Calculated properties

When Cu₄PdSc (F4̄3m, cubic) is calculated with PET-OMat-S (machine-learned potential), the ν (Hill average) is 0.349, the polycrystalline P-wave velocity is 4.754 km/s, the polycrystalline transverse sound velocity is 2.287 km/s and the Debye temperature derived from elastic moduli is 319.2 K.
We ran r2SCAN on ZrNH (F-43m) and found that its ν (Hill average) is 0.272, its polycrystalline P-wave velocity is 7.878 km/s, its polycrystalline transverse sound velocity is 4.410 km/s and its Debye temperature derived from elastic moduli is 668.0 K.
When CrCo2 (Immm) is calculated with PBEsol, the ν (Hill average) is 0.276, the polycrystalline P-wave velocity is 7.142 km/s, the polycrystalline transverse sound velocity is 3.975 km/s and the Debye temperature derived from elastic moduli is 605.4 K.
When BiSO (I4/mmm, tetragonal) is calculated with PBEsol (remark: doubtful), the ν (Hill average) is 0.396.
We ran HSE06 on Y₃MgO (Pm3̄m, cubic) and found that its ν (Hill average) is 0.211, its polycrystalline P-wave velocity is 5.629 km/s, its polycrystalline transverse sound velocity is 3.407 km/s and its Debye temperature derived from elastic moduli is 396.7 K.
We ran PBEsol on RhAsTe (P2₁3, cubic) and found that its ν (Hill average) is 0.255, its polycrystalline P-wave velocity is 5.310 km/s, its polycrystalline transverse sound velocity is 3.047 km/s and its Debye temperature derived from elastic moduli is 375.0 K.
We ran MACE-MPA-0 (machine-learned potential) on ScMnCo4 (F-43m) and found that its ν (Hill average) is 0.309, its polycrystalline P-wave velocity is 5.236 km/s, its polycrystalline transverse sound velocity is 2.753 km/s and its Debye temperature derived from elastic moduli is 389.0 K.
When MgLiN (F4̄3m, cubic) is calculated with PBEsol, the ν (Hill average) is 0.177, the polycrystalline P-wave velocity is 9.431 km/s, the polycrystalline transverse sound velocity is 5.910 km/s and the Debye temperature derived from elastic moduli is 893.6 K.